Calculated properties

According to HISS, an O vacancy near the interface of orthorhombic HfO2(100) on amorphous SiO2 (0.7 Å into the orthorhombic HfO2 from interface 1) (remark: one site in one model; the same calculation in HSE06 missed its lab check) has an E(+1/0) − E_v, orthorhombic HfO2 of 5.60 eV.